{"formula": "Sc5Sb4S", "sg": "I4/mmm, no. 139", "xc": "optB88-vdW", "calculated bandgap [eV]": 0.0}
{"formula": "Ta-Pt-Ni compound TaPt2Ni", "sg": "F222, no. 22", "xc": "HSE", "calculated bandgap [eV]": 0.0}
{"formula": "KScSe2 (potassium scandium selenide)", "sg": "R-3m, no. 166", "case": "(11-20)-oriented surface, film 9.9 angstroms in thickness", "xc": "HSE", "calculated bandgap [eV]": 2.3}
{"formula": "ZrSe (zirconium selenide)", "sg": "I41md, no. 109", "xc": "LDA", "calculated bandgap [eV]": 0.0}
{"formula": "GdMn2Si2 (gadolinium manganese silicide)", "sg": "I4/mmm, no. 139", "case": "(100)-oriented surface, film 5.8 angstroms in thickness", "xc": "HSE", "calculated bandgap [eV]": 0.0}
{"formula": "Hf2Nb2CN3", "sg": "P2/m", "case": "(110) surface, 13.3 Å film", "xc": "HISS", "calculated bandgap [eV]": 0.0}
{"formula": "Hf-Au compound HfAu5", "sg": "Cmmm, no. 65", "case": "(010)-oriented surface, film 12.0 angstroms in thickness", "xc": "HSE", "calculated bandgap [eV]": 0.0}
{"formula": "Sc3PdO (scandium palladium oxide)", "case": "(100) slab, roughly 9 angstroms thick, using the ordered phase's crystallographic axes, outermost scandium atoms replaced by lutetium", "xc": "HSE", "calculated bandgap [eV]": 0.0}
{"formula": "MnNiSe2 (manganese nickel selenide)", "sg": "P-3m1, no. 164", "xc": "r²SCAN", "calculated bandgap [eV]": 0.0}
{"formula": "Co-Cu compound Co3Cu", "case": "(11-20) slab, thickness ≈ 7 Å, indexed as {110} in the underlying cubic cell, Pt substituted for the outermost Cu", "xc": "HSE", "calculated bandgap [eV]": 0.0}
{"formula": "Ca2La2AlGaS8", "sg": "Pm, no. 6", "xc": "GGA-PBEsol", "calculated bandgap [eV]": 1.3}
{"formula": "Sc-Zr-Ru-Ag compound ScZrRuAg", "sg": "P4mm, no. 99", "xc": "HSE", "calculated bandgap [eV]": 0.0}